First-principles data

[HSE06] an O vacancy with added H near the interface of orthorhombic Hf0.5Zr0.5O2(100) on amorphous Al2O3, 0.7 Å into the amorphous Al2O3 from interface 1 (remark: one site in one model; the passivant doesn't stay bonded at the defect; its depth differs with its charge): total spin magnetic moment (q = +3) = 0.00 μ_B, nearest-neighbour distance of the H atom (H–O), q = +3 = 0.998 Å, net atomic charge on the H atom from IAO population analysis, charge state +3 = 0.38 e
[HSE06] oxygen vacancy with incorporated nitrogen near the interface between amorphous HfO₂ and the amorphous SiO₂ beneath it, in the amorphous HfO₂, 1.2 Å away from interface 1 (remark: one site in one model; the passivant doesn't stay bonded at the defect): total spin magnetic moment (q = +5) = 0.00 μ_B, nearest-neighbour distance of the N atom (N–O), q = +5 = 1.206 Å, net atomic charge on the N atom from IAO population analysis, charge state +5 = 0.36 e
[HSE06] B on Si's site with added H near the interface of nitrided SiO2 on 4H-SiC(11-20), depth 1.9 Å in 4H-SiC, interface 1 (remark: one site in one model): total spin magnetic moment (q = +1) = 1 μ_B, maximum on-site spin moment from Hirshfeld partitioning, on C, charge state +1 = 0.51 μ_B
[HSE06] V_N–OH complex near the Si₃N₄/Si(001) interface, 0.1 Å from interface 1 on the Si side (remark: one site in one model; the passivant doesn't stay bonded at the defect): total spin magnetic moment (q = -1) = 1 μ_B, maximum on-site spin moment from Hirshfeld partitioning, on Si, charge state -1 = 0.46 μ_B
[HSE06] Ga dangling bond (backed by two As and one O) with Ge in place of the Ga near the interface of Al2O3 on cation-terminated In0.5Ga0.5As(001), in the In₀.₅Ga₀.₅As layer, 0.3 Å from its lower cation-terminated (001) boundary with Al₂O₃ (interface 2) (remark: one site in one model; the defect moves or rebonds away from this site): total spin magnetic moment (q = -2) = 0.00 μ_B, nearest-neighbour distance of the Ge atom (Ge–As), q = -2 = 2.556 Å, net atomic charge on the Ge atom from IAO population analysis, charge state -2 = 0.01 e
[HSE06] Si substituting for Hf near the a-HfO₂/a-In₃GaZn₂O₈ interface, site in the amorphous HfO₂ film, 2.5 Å off interface 1, CN = 8 (O) (remark: one site in one model): total spin magnetic moment (q = +4) = 0.00 μ_B, nearest-neighbour distance of the Si atom (Si–O), q = +4 = 1.592 Å, net atomic charge on the Si atom from IAO population analysis, charge state +4 = 1.68 e
[HSE06] an O vacancy near the interface of orthorhombic HfO2(100) on amorphous Al2O3, 0.1 Å into the orthorhombic HfO2 from interface 2, at a site bonded to 1 Al + 2 Hf (remark: one site in one model): total spin magnetic moment (q = +2) = 0.00 μ_B, shortest Al-Hf distance across the vacancy in charge state +2 = 3.51 Å
[HSE06] Al₂SiO₅/GaN(0001) interface with a nearby oxygen vacancy, 3.7 Å into a-Al₂SiO₅, interface 2 = N-face (0001̄) GaN in contact with Al₂SiO₅, site bonded to 1 Al + 1 Si (remark: one site in one model): total spin magnetic moment (q = +1) = 1 μ_B, shortest Si-Al distance across the vacancy in charge state +1 = 4.49 Å, maximum on-site spin moment from Hirshfeld partitioning, on Si, charge state +1 = 0.61 μ_B
[RPBE-D3(0) on r2SCAN+rVV10 geometries] one N atom on unsupported monolayer graphene containing a six-atom ring vacancy with substitutional O at its 6 edge sites, at the energetically deepest site (remark: bonds of the sheet break open; new bonds form within the sheet): total magnetic moment = 1 μ_B
[r2SCAN+rVV10] one Br atom on free-standing graphene with a divacancy whose 4 rim atoms are replaced by N, at the transition state for passing through (remark: the spin state depends on the k-mesh): total magnetic moment = 1 μ_B
[HSE06] Na_i point defect near the interface of a-SiO₂ on a-InGaZnO₄, 1.7 Å into the amorphous SiO2 from interface 2, bonded to 5 O at charge +1 (remark: one site in one model): total spin magnetic moment (q = +1) = 0.00 μ_B, nearest-neighbour distance of the Na atom (Na–O), q = +1 = 2.311 Å, net atomic charge on the Na atom from IAO population analysis, charge state +1 = 0.86 e
[HSE06+D3(BJ)] O vacancy near the a-Al₂O₃/monolayer-MoS₂ interface, site in the amorphous Al₂O₃ film, 4.4 Å off interface 1, CN = 3 (Al) (remark: one site in one model): total spin magnetic moment (q = +1) = 1 μ_B, minimum Al–Al distance across the vacancy (q = +1) = 3.08 Å, maximum on-site spin moment from Hirshfeld partitioning, on Al, charge state +1 = 0.33 μ_B
[HSE06] V_Ga near the HfO₂/(0001)-oriented GaN interface, 3.5-Å depth in GaN relative to interface 1, (0001) (Ga-polar) GaN face adjoining HfO₂, bonded to 4 N atoms (remark: one site in one model): total spin magnetic moment (q = +1) = 0.00 μ_B, minimum N–N distance across the vacancy (q = +1) = 1.24 Å, maximum on-site spin moment from Hirshfeld partitioning, on N, charge state +1 = -0.12 μ_B
[HSE06+D3(BJ)] V_S + H near the interface of amorphous SiO₂ on single-layer MoS₂, within 1L MoS₂, 1.5 Å away from interface no. 1 (remark: one site in one model): total spin magnetic moment (q = 0) = 1 μ_B, nearest-neighbour distance of the H atom (H–Mo), q = 0 = 1.911 Å, net atomic charge on the H atom from IAO population analysis, charge state 0 = -0.21 e, maximum on-site spin moment from Hirshfeld partitioning, on Mo, charge state 0 = 0.73 μ_B
[HSE06] O_i point defect near the interface of a-HfO₂ on a-InGa₃Zn₂O₈, depth 0.2 Å in a-InGa₃Zn₂O₈ from interface 1, q = 0: 1 Hf, 1 O and 1 Zn neighbours, q = -2: 1 Hf, 1 In and 1 Zn neighbours (remark: one site in one model): total spin magnetic moment (q = 0) = 0.00 μ_B, closest-neighbor bond length of the O atom, to another O, charge state 0 = 1.460 Å, net atomic charge on the O atom from IAO population analysis, charge state 0 = -0.47 e
[HSE06] H_i point defect near the interface of a-Y₂O₃ on a-SiO₂, on the a-Y₂O₃ side, 3.8 Å from interface 1, bonds: 1 O at charge +2, 3 Y at charge -1 (remark: one site in one model; a charge may be bound only by the small cell; its depth differs with its charge): total spin magnetic moment (q = +2) = 1 μ_B, nearest-neighbour distance of the H atom (H–O), q = +2 = 0.971 Å, net atomic charge on the H atom from IAO population analysis, charge state +2 = 0.36 e, maximum on-site spin moment from Hirshfeld partitioning, on O, charge state +2 = 0.54 μ_B